Simulation summary

Compound  Symmetry  System  Theory  Remark  Result
C₇H₆N₂(aq)  -  singlet, protonated at ring N; ligand, in any protonation state: benzimidazole  ωB97M-V/SMD//B3LYP-D4 with no outer waters  -  HOMO energy -8.645 eV; LUMO energy (may be a diffuse state) 1.216 eV; continuum solvation energy -44.0 kJ/mol; dipole moment 5.38 D
Al₂O₃/InAs(001) stack (In-terminated substrate)  -  Al atom (bonded to 4 O at 1.71 to 1.85 Å; 4.4 Å into the amorphous Al2O3 from the interface) in a stack  HSE06 ΔSCF  atoms' shifts narrowly missed their lab check; one small model of the interface; the frozen core made Al's shifts 12% off in test molecules  core-level Al 2p binding-energy shift (relative to the mean line inside the amorphous Al2O3) 0.41 eV
Mo2N  I41/amd  interstitial Ti  optB86b-vdW on r2SCAN geometries  not checked against measurements; the host's order may not be its lowest; the perfect host can distort, which makes this less sure; a lower, rearranged form of the interstitial may be missing  solution energy (against bulk Ti) 4.39 eV
a Ge dangling bond (backed by three Ge) with added H near the interface of HfO2 on Ge(001)  -  0.6 Å into the Ge from interface 2, the lower (001) face of Ge against HfO2  hybrid DFT (HSE06)  one site in one model; a lower structure may be missing; not checked against measurements  binding energy (positive if bound) relative to a free H atom (charge 0 before and after) 3.11 eV; binding energy (positive if bound) relative to a free H atom (Fermi level at the VBM of Ge) 3.07 eV; binding energy (positive if bound) relative to a free H atom (Fermi level at mid-gap of Ge) 2.74 eV; binding energy (positive if bound) relative to a free H atom (Fermi level at the CBM of Ge) 2.40 eV
N₂H₄* dissociation to NH₂NH* and H* on the Ru(0001) surface at a Cp precoverage of 1.3 nm⁻²  -  in-plane cell area 1.59 nm²  optB88-vdW//rev-vdW-DF2  the same calculation in rev-vdW-DF2 missed its lab check on clean surfaces' barriers  activation barrier from the adsorbed reactant 0.95 eV; reverse activation barrier from the separately adsorbed products 1.68 eV
the aqueous cleavage of the Ge-H bond of GeH(SiH3)(OH)-H (a cluster model of SiGe) by F⁻  -  3 further explicit waters, etchant at 1 mol/L, an alternative to the lowest path found, associative path  PBE0-D3(BJ)/SMD//B3LYP-D4  this method missed its lab check; rough, as a constrained structure stands in for a saddle; ωB97M-V's barriers for Ge and SiGe are far above those from measured etch rates  Gibbs energy barrier at 25 °C (largest rise from the reactants or any minimum reached first) 139.8 kJ/mol
gas-phase dissociative ionization e⁻ + tBuCHO → (CH3)3CCO + H⁺ + 2 e⁻  -  parent molecule: 2,2-dimethylpropanal  PBE0-D3(BJ)//ωB97X-D3(BJ)  -  thermochemical threshold energy at 0 K 17.29 eV
chlorinated monoclinic HfO2(-111), with 9.2 Cl per nm²  -  reaction Hf(py)* + 4 Cl* → Hf vacancy + HfCl4(py)(g) (py = pyridine) at a top Hf atom (originally bonded to 4 O and 3 Cl), 1.31 nm² cell  RPBE//r2SCAN+rVV10  not checked against measurements; includes the strain of a crowded layer; may include a rearrangement of the surface  desorption energy of the etch product 0.00 eV
zinc-blende GaSb  No. 216  Wᵢ defect, at the chemical-potential limit giving the lowest formation energy, Δμ(W) = 0 eV (elemental reference)  r2SCAN+rVV10 with HSE06 band edges  an unsure finite-size correction; a lower state may be missing; the defect may not keep this charge in a larger cell; not checked against measurements  formation energy with Fermi level at valence band top (charge +3) 4.55 eV
surface reaction IrF₂* + H* ⟶ IrF* + HF* on the Ir(211) slab  -  -  harmonic transition-state theory on optB88-vdW//rev-vdW-DF2  the same calculation in rev-vdW-DF2 missed its lab check on barriers  log10 of the forward rate constant in s⁻¹ (200 °C, per site at unit coverages) 6.6; log10 of the forward rate constant in s⁻¹ (300 °C, per site at unit coverages) 7.7; log10 of the forward rate constant in s⁻¹ (400 °C, per site at unit coverages) 8.5; log10 of the backward rate constant in s⁻¹ (300 °C, per site at unit coverages) 7.1
a free-standing (-111) film of 8 cation layers cut from monoclinic (P21/c) ZrO2  -  with 4 H2O taken up on each face per 44 Å² cell  r2SCAN+rVV10  not checked against measurements; some molecules are loosely bound and turn easily; sensitive to the arrangement of H  mean bond length in cation layer 1 (counted from the face with the higher vacuum level) 2.152 Å; mean bond length in cation layer 2 (counted from the face with the higher vacuum level) 2.143 Å; mean bond length in cation layer 3 (counted from the face with the higher vacuum level) 2.143 Å; mean bond length in cation layer 4 (counted from the face with the higher vacuum level) 2.143 Å; mean bond length in cation layer 5 (counted from the face with the higher vacuum level) 2.143 Å; mean bond length in cation layer 6 (counted from the face with the higher vacuum level) 2.142 Å
single Pt atom adsorbed on Si(111) with a monolayer of H (one atop each top-layer Si atom)  -  -  r2SCAN+rVV10  this method missed its lab check on metal adatoms; it lies within the top layers, so is no ordinary adatom  adsorption energy from the free atom (negative if bound) -4.919 eV
gaseous BrNO  -  name: nitrosyl bromide  ωB97X-D3(BJ)  -  Hirshfeld charge on the N atom 0.14 e; Hirshfeld charge on the O atom 0.03 e; Hirshfeld charge on the Br atom -0.17 e
amorphous Ta2O5 with 4.7 OH per nm², carrying the product of O-H* + Ru(dmbd)(CO)3 → O-Ru(CO)3(dmbd·H)*  -  H2 adsorbed, A = 1.27 nm² per cell  ωB97M-V//r2SCAN+rVV10  not checked against measurements; one patch of a glass that a learned potential made; the precursor's own reaction is doubtful; the slab has a lower form  molecular adsorption energy (negative if bound) -0.14 eV
hexagonal ZnO (P63mc) with B substituting for 6.25% of the Zn atoms (2.6×10²¹ cm⁻³)  -  periodic neutral impurities, r2SCAN lattice of the undoped host, spin-orbit coupling neglected  DFT (r2SCAN)  not checked against measurements  Fermi level above the conduction band edge (undoped host with as many electrons in jellium) 1.785 eV
Ge⁻ production from gas-phase GeH by electron attachment with H atom loss  -  -  B2GP-PLYP-D3(BJ)//ωB97X-D3(BJ)  not checked against measurements  thermochemical threshold energy at 0 K 1.58 eV
amorphous Ga-Zn oxide (Ga:Zn = 1:1)  -  Zn atom (neighbours O at 1.97, 2.00, 2.04, 2.11 and 2.24 Å; nearest metal Ga at 2.86 Å), defect-free, quenched sample 2  r2SCAN ΔSCF  not checked against measurements; a learned potential made the glass  core-level Zn 2p binding-energy shift (relative to its element's mean in the defect-free film) -0.53 eV
CoSi₂  No. 225  Wᵢ defect  RPBE on r2SCAN geometries  not checked against measurements  solution energy (against bulk W) 0.75 eV
hydroxyl-covered (0001) face of alpha-Al₂O₃ bearing 15.3 bridged OH groups per square nanometre  -  Al atom (bonded to 3 F, and to O of the surface) of intact adsorbed AlF3, adsorbed at an areal density of 0.73/nm²  PBEsol ΔSCF on r2SCAN+rVV10 geometries  not checked against measurements  core-level Al 2p3/2 binding-energy shift (relative to Al bonded to 3 F in gaseous AlF3) -4.08 eV
the reaction BBB* → B2* + B* on Al/Co-terminated CoAl(110)  -  -  r2SCAN+rVV10//rev-vdW-DF2  the same calculation in rev-vdW-DF2 missed its lab check; the saddle has no imaginary mode on a rigid slab; the slab's lower magnetic state isn't used  activation barrier from the adsorbed reactant 1.15 eV
gas-phase reaction [MoF4]2 → 2 MoF4  -  -  a collision-limit estimate on ωB97M-V//PBE0-D3(BJ)  not checked against measurements; a ground state's spin is unsure  log10 of an upper bound on the high-pressure rate constant in s⁻¹ (200 °C) 7.4; log10 of an upper bound on the high-pressure rate constant in s⁻¹ (300 °C) 9.2; log10 of an upper bound on the high-pressure rate constant in s⁻¹ (400 °C) 10.5
H_i• bound to lattice oxygen at the (11-20) 180° domain boundary of wurtzite ZnO  -  armchair-type inversion boundary, defect charge +1, wall area per defect 116 Å²  r2SCAN+rVV10  not checked against measurements; the defect partly reverses its neighbours; uncorrected for its images' field, which can attract the wall  binding energy to the wall (positive if they attract) 0.368 eV; size of its energy difference between the two domains 0.000 eV
the reaction Ni(CH2CHCH2)2* → Ni(CH2CHCH2)* + CH2CHCH2* on Ni(111)  -  -  RPBE//rev-vdW-DF2  close to its periodic image, so may depend on the cell's size; it probably has a faster way to split; DFT didn't follow the whole path  activation barrier from the adsorbed reactant 0.33 eV; energy of the transition state relative to the gas-phase reactant 0.30 eV
methylated amorphous SiO2 (a model of SiOCH), with 2.8 Si-CH3 and 1.4 OH per nm²  -  reaction O-H* + GeH4 → O-GeH3* + H2, 1.45 nm² cell, gas at 10 Pa  transition-state theory on ωB97M-V//r2SCAN+rVV10  r2SCAN+rVV10 missed its lab check on sticking probabilities; one patch of a glass that a learned potential made; the slab may have a lower form  log10 of the net rate per site in s⁻¹, ignoring competing reactions (150 °C) -20.3; log10 of the net rate per site in s⁻¹, ignoring competing reactions (250 °C) -16.1; log10 of the net rate per site in s⁻¹, ignoring competing reactions (350 °C) -13.2; log10 of the net rate per site in s⁻¹, ignoring competing reactions (450 °C) -11.1
germanium (100)-(2×1) surface with one OH group and one hydrogen atom per dimer and the groups lined up on one side of the row  -  band of the umbrella of CH3 bonded to C (mixed with the wag of CH2 bonded to C and N; 3 modes per cell) at the reacting site after the step O-H* + Hf(NEtMe)4 → O-Hf(NEtMe)3* + HNEtMe, in-plane cell area of 1.3 nm²  DFT (PBEsol)  the product may have lower forms  harmonic wavenumber (intensity-weighted mean) 1332 cm-1
Al on Hf's site in a stack of amorphous HfO₂ between W(110) electrodes with 6.2 more O per nm²  -  site in the amorphous HfO₂ film with 7 O bonds, 3.1 Å from the electrode's outermost plane at interface 1, 8.8×10¹³ cm⁻²  hybrid DFT (HSE06)  one site in one model  number of Bader electrons that the electrode gains from the defect -0.38; Bader charge of the Al atom 2.58 e
solid In(iPr-guan)(NMe2)2  -  molecular crystal, space group P21/c, 4 formula units per primitive cell, hypothetical packing copied from the Ga analogue  PBE0-D4//rev-vdW-DF2  the same calculation in rev-vdW-DF2 missed its lab check on differences between like compounds; the real compound may be bridged, and far less volatile  static sublimation energy (no vibrations) 98.9 kJ/mol; sublimation enthalpy at 298 K (estimated as the static energy minus 2RT) 93.9 kJ/mol; D4 dispersion part of the static sublimation energy 109.4 kJ/mol
clean TiN(100)  -  reaction Hf(NMe2)4 → Hf(NMe2)3* + NMe2* (Hf(NMe2)4 = tetrakis(dimethylamido)hafnium), A = 1.16 nm² per cell  optB88-vdW//r2SCAN+rVV10  not checked against measurements  reaction energy (from the separated reactants to the adsorbed products) -2.18 eV
neutral Cl-loss channel leading to rearranged TaCl₃(NSi₂H₆)⁻ in gas-phase DEA to TaCl₄(NSi₂H₆)  -  -  r2SCAN-D4//ωB97X-D3(BJ)  not checked against measurements  thermochemical threshold energy at 0 K 1.92 eV
wurtzite ZnO  No. 186  V_Zn defect, charge 0, spin 1, about Cs symmetry, nucleus: Zn with 4 O at 1.94 to 2.00 Å, 2.0 Å from the atom with the most spin, mean of 2 alike, the higher in isotropic coupling's size of 2 such  r2SCAN on HSE06 geometries  the isotropic part lacks core polarization  isotropic ⁶⁷Zn hyperfine coupling a -10.2 MHz; axial ⁶⁷Zn hyperfine coupling b (A∥ = a + 2b) -1.13 MHz
the gas-phase protolysis MoOCl4 + (CH3)2NNH2 → MoO(CH3N(CH3)NH)Cl3 + HCl  -  -  PW6B95-D3(BJ)//ωB97X-D3(BJ)  the same calculation in ωB97M-V missed its lab check on activation energies  activation enthalpy at 298 K (from separated reactants, singlet path) -46.1 kJ/mol
the gas-phase reaction WHBr3 → WBr2 + HBr  -  -  CCSD(T)//PBE0-D3(BJ)  not checked against measurements; the program warned about an electronic state; the products need a change of spin  activation enthalpy at 298 K (one step) 309.0 kJ/mol